DFT results

PbZrBr6 (P312) by SevenNet-0+D3(BJ) (machine-learned potential) → cell volume per atom 33.7 Å^3/atom